Calculated properties

| Formula | Symmetry | Functional | Shear modulus of elasticity [GPa] | Tensile modulus [GPa] | Poisson's ratio (μ) | Crystallographic density D_x [g/cm3] | Bulk modulus of elasticity [GPa] | Universal anisotropic index | experimental value |
|---|---|---|---|---|---|---|---|---|---|
| Sr6MnN5 | P6_3/mcm, #193 | r2SCAN meta-GGA | 32.8 | 84.7 | 0.29 | 4.37 | 68.0 | 0.23 | - |
| ScCuSi2 | Cmcm, #63 | r2SCAN meta-GGA | 58.8 | 151 | 0.29 | 4.44 | 115 | 0.22 | - |
| Dy3NS3 | Pnma | r2SCAN meta-GGA | 38.3 | 98.1 | 0.28 | 6.79 | 73.6 | 0.53 | - |
| Na2ZnSi2O6 | Fdd2, #43 | r2SCAN meta-GGA | 36.2 | 90.9 | 0.26 | 3.11 | 61.2 | 0.95 | density 3.1 g/cm³ (zinc chkalovite) |
| BaYMg4 | F-43m, #216 | r2SCAN meta-GGA | 20.6 | 50.9 | 0.23 | 3.04 | 31.9 | 0.31 | - |
| MgAg3Ga2 | Cmmm, #65 | r2SCAN meta-GGA | 22.5 | 61.9 | 0.37 | 7.85 | 81.7 | 0.63 | - |
| Sc4PdGa3 | Pmm2, #25 | r2SCAN meta-GGA | 45.3 | 116 | 0.28 | 5.33 | 87.0 | 1.6 | - |
| Pt2NbAl | P6_3/mmc, #194 | r2SCAN meta-GGA | 75.2 | 203 | 0.35 | 13 | 221 | 0.75 | - |
| BaGe(SO4)2 | R-3m, #166 | r2SCAN meta-GGA | 19.4 | 52.8 | 0.36 | 4.29 | 61.6 | 2.2 | - |
| Ag8SF6 | R-3, #148 | r2SCAN meta-GGA | 5.1 | 15.0 | 0.47 | 7.02 | 72.4 | 2.5 | - |
| Ca3Ni2Cu2P4 | P-3m1, #164 | r2SCAN meta-GGA | 55.4 | 138 | 0.25 | 4.26 | 88.8 | 0.13 | - |
| NiAs-type CrTe | - | r2SCAN meta-GGA | 20.1 | 54.7 | 0.36 | 6.28 | 65.4 | 0.26 | bulk modulus 45.2 GPa |
| TiAs2O7 | P2_1/c, #14 | r2SCAN meta-GGA | 37.2 | 80.0 | 0.08 | 3.75 | 31.3 | 0.89 | - |
| CrFe6Al5 | Cmmm | r2SCAN meta-GGA | 74.2 | 182 | 0.23 | 5.80 | 109 | 2.7 | - |
| Zr4CoRh | I422, #97 | r2SCAN meta-GGA | 26.6 | 74.1 | 0.40 | 7.56 | 116 | 1.5 | - |
| SrHfSi3O9 | P-6c2, #188 | r2SCAN meta-GGA | 54.4 | 141 | 0.29 | 4.31 | 112 | 0.04 | - |
| CsBaB3O6 | P321, #150 | r2SCAN meta-GGA | 15.7 | 41.7 | 0.33 | 3.88 | 36.6 | 2.8 | - |
| LaCuPb | P6_3/mmc, #194 | r2SCAN meta-GGA | 40.0 | 99.8 | 0.25 | 8.76 | 63.4 | 0.28 | - |
| BaRh12Si6 | R-3m, #166 | r2SCAN meta-GGA | 65.5 | 173 | 0.32 | 8.75 | 164 | 0.81 | - |
| La2Cu4Ge3Si | P-4m2, #115 | r2SCAN meta-GGA | 51.9 | 133 | 0.28 | 7.25 | 103 | 0.20 | - |
| Li5Fe5Si7O24 | P1, #1 | r2SCAN+U | 27.6 | 70.8 | 0.28 | 2.65 | 53.8 | 0.65 | - |
| GdScGe2O7 | C2, #5 | r2SCAN meta-GGA | 43.5 | 118 | 0.35 | 5.24 | 124 | 3.2 | - |
| arsenopyrite-type FeAsSe | - | r2SCAN meta-GGA | 112 | 263 | 0.18 | 7.40 | 135 | 0.27 | density 7.24 g/cm³ (arsenopyrite type, 298 K, X-ray density) |
| alpha-Ta2C | P-3m1, #164 | r2SCAN meta-GGA | 149 | 377 | 0.27 | 15 | 273 | 0.53 | density 15.1 g/cm³ (298 K) |